Simulation summary

[optB88-vdW//rev-vdW-DF2] CHCCH* → CHC* + CH* on Ru(10-11) (remark: the same calculation in rev-vdW-DF2 missed its lab check; no saddle, as the path falls straight to the products): energy of the proposed path's top above the adsorbed reactant = 0.80 eV
[optB88-vdW//rev-vdW-DF2] dissociation of adsorbed MoOCl₃ into adsorbed MoOCl₂ and Cl on Mo(321) (remark: the same calculation in rev-vdW-DF2 missed its lab check; it probably has a faster way to split; no saddle, as the path falls straight to the products): energy of the proposed path's top above the adsorbed reactant = 0.01 eV, energy of the proposed path's top relative to the gas-phase reactant = -6.34 eV
[rev-vdW-DF2] the reaction Mo((CH3)3CN)(N(CH3)2)* → Mo((CH3)3CN)* + N(CH3)2* on Si-terminated hexagonal MoSi2(10-11) (remark: this method missed its lab check; the surface itself rearranges; no saddle, and the path may rise further): energy of the proposed path's top above the adsorbed reactant = 0.66 eV